Calculated properties

Formula & Space group & Case & Method & n (film, λ = 225 nm) & Film extinction coefficient at 225 nm \\
\hline
orthorhombic SnVO₄ & Cmmm & gap: HSE06, wavelength: 225, period: 100, width: 30, height: 150 & r2SCAN+U with the gap of HSE06, with independent particles & 2.45 & 1.13 \\
cubic Y₂Pt₂O₇ & Fd-3m & gap: HSE06, wavelength: 225, period: 100, width: 30, height: 150 & r2SCAN with the gap of HSE06, with independent particles & 2.76 & 1.54 \\